Q: What does r2SCAN give for a neutral carbon interstitial in titanium tungsten carbide (Ti$_7$WC$_4$) (space group R3m) (24-atom cell)?
A: The N(E) within ~0.4 eV of E$_F$ is 0.467 states/eV per atom.

Q: What does r2SCAN+rVV10 give for a neutral W vacancy in WB (space group C2/c) (32-atom cell, W-rich) (remark: doubtful: it includes the strain energy of another functional's geometry)?
A: The energy of formation is 1.6 eV.